First-principles data

* adsorbate-free Ir (111) facet, surface Ir atom (bonded to 9 Ir, and to Cl and Ti of the adsorbate; 0.1 Å above the adsorbate-free surface's top heavy atom) beside the adsorbed product of the step TiCl3* → TiCl2* + Cl* (earlier: TiCl4 dissociates at its bond to Cl), adsorbed at an areal density of 0.98/nm²: r2SCAN on r2SCAN+rVV10 geometries (remark: the product may have lower forms) Q_Bader of Ir (ground state) 0.01 e, final-state Bader charge of Ir, including the core-hole charge -0.14 e